Calculations on C1 Sc2 Si2 W2 (C2/m) with r2SCAN yield a mean interband ε2 from 800 to 2500 nm of 30.
Calculations on Cu1 La1 P2 (P4/nmm) with r2SCAN yield an absorption of a small sphere in water (400 to 700 nm) of 13 μm²/μm³ and an absorption of a small sphere in water (700 to 1350 nm) of 8.5 μm²/μm³.
Calculations on N1 P1 Pa1 Pd1 (P4/nmm) with r2SCAN yield an electrons per atom (filled shells, Pa 6d) of 2.2, a band centre from the Fermi level (filled shells, Pa 6d) of -4.25 eV, an electrons per atom (filled shells, Pa 5f) of 1.6, a band centre from the Fermi level (filled shells, Pa 5f) of -2.17 eV, an electrons per atom (filled shells, Pd 4d) of 9.2 and a band centre from the Fermi level (filled shells, Pd 4d) of -3.76 eV.
With r2SCAN+rVV10 shifted to the HSE06 gap, we obtain for TlSbP2Se6 (P21) a refractive index at 589 nm (along b) of 3.37, a refractive index at 589 nm (at 7° from a) of 3.48 and a refractive index at 589 nm (nearly perpendicular to the ab plane) of 3.81.